Task: estimate the r2SCAN meta-GGA result for RbVO2 (I-42d).
Answer: formation energy -2.21 eV/atom